(110)-oriented cubic antiperovskite Sr₃AsN surface / r2SCAN meta-GGA (remark: may be polar) / surface energy per unit area 1.31 J/m2
GdV₂O₄ in I4₁/amd, no. 141 / HSE06 hybrid DFT (remark: the magnetic order is undecided) / magnetic moment 1.00 μB per atom